| crystal | symmetry | case | theory | remark | result |
|---|---|---|---|---|---|
| Ta<sub>3</sub>WSi<sub>2</sub> | C2 | As<sub>Si</sub> (next to 2 Si and 8 Ta), 12.5% As | PBE | - | lattice constant a 7.972 Å; lattice parameter b 6.123 Å; unit cell dimension c 7.972 Å; average of the 10 shortest interatomic distances from the doping site 2.651 Å; volumetric strain based on volume per atom 0.567 % |
| NbMoSSe<sub>3</sub> | P3m1 | neutral v<sub>S</sub>, 24-atom cell, from the pure elements | LDA | doubtful: it includes the strain energy of another functional's geometry | defect formation enthalpy ΔH<sub>f</sub> 3.45 eV |
| PdNiBi<sub>2</sub> | P-3m1 | - | MACE-MPA-0 (machine-learned potential) | - | B<sub>0</sub> 80 GPa |
| Pt3SSe5 | P3m1 | Cl substituting for Se (site 4 of 5), 5% Cl | PBE+D3(BJ) | - | lattice constant a 3.737 Å; unit cell dimension c 14.41 Å; average of the 3 shortest interatomic distances from the doping site 2.568 Å; volumetric strain based on volume per atom 0.462 % |